First-principles data

Pd₉MgTe₂ in P4/mmm
functional: r²SCAN
principal component of the electric field gradient at the magnesium site: 0.20 ×10²¹ V/m²
quadrupole asymmetry parameter for magnesium: 0.00
Mg quadrupolar coupling magnitude: 0.976 MHz
highest ν_NQR(Mg): 0.293 MHz
principal component of the electric field gradient at the tellurium site: 6.74 ×10²¹ V/m²
quadrupole asymmetry parameter for tellurium: 0.00

Ag₃Y₂La₃ in Immm
functional: r²SCAN
principal component of the electric field gradient at the yttrium site: 7.05 ×10²¹ V/m²
quadrupole asymmetry parameter for yttrium: 0.36

SrPuP₂O₈ in C2/m
functional: r²SCAN+U
principal component of the electric field gradient at the strontium site: -9.48 ×10²¹ V/m²
quadrupole asymmetry parameter for strontium: 0.27
Sr quadrupolar coupling magnitude: 69.9 MHz
highest ν_NQR(Sr): 11.6 MHz
principal component of the electric field gradient at the phosphorus site: -3.14 ×10²¹ V/m²
quadrupole asymmetry parameter for phosphorus: 0.35

CuHf₃ in Pm-3n
functional: r²SCAN
principal component of the electric field gradient at the hafnium site: 31.0 ×10²¹ V/m²
quadrupole asymmetry parameter for hafnium: 0.00
Hf quadrupolar coupling magnitude: 2524 MHz
highest ν_NQR(Hf): 541 MHz
principal component of the electric field gradient at the copper site: 0.00 ×10²¹ V/m²

Ni₂CaP₂ in I4/mmm
functional: r²SCAN
principal component of the electric field gradient at the calcium site: -0.59 ×10²¹ V/m²
quadrupole asymmetry parameter for calcium: 0.00
Ca quadrupolar coupling magnitude: 0.584 MHz
highest ν_NQR(Ca): 0.125 MHz
principal component of the electric field gradient at the nickel site: 1.36 ×10²¹ V/m²
quadrupole asymmetry parameter for nickel: 0.00

monoclinic NbAlO₄
functional: r²SCAN
principal component of the electric field gradient at the aluminum site: 0.38 ×10²¹ V/m²
quadrupole asymmetry parameter for aluminum: 0.42
Al quadrupolar coupling magnitude: 1.33 MHz
highest ν_NQR(Al): 0.388 MHz
principal component of the electric field gradient at the niobium site: -9.57 ×10²¹ V/m²
quadrupole asymmetry parameter for niobium: 0.71

InPt₄La₂Ge₃ in P-4m2
functional: r²SCAN
principal component of the electric field gradient at the lanthanum site: 5.37 ×10²¹ V/m²
quadrupole asymmetry parameter for lanthanum: 0.56
La quadrupolar coupling magnitude: 26.8 MHz
highest ν_NQR(La): 5.55 MHz
principal component of the electric field gradient at the indium site: -9.74 ×10²¹ V/m²
quadrupole asymmetry parameter for indium: 0.00

Zn₃RhLa₂ in Pmm2
functional: r²SCAN
principal component of the electric field gradient at the rhodium site: 11.4 ×10²¹ V/m²
quadrupole asymmetry parameter for rhodium: 0.40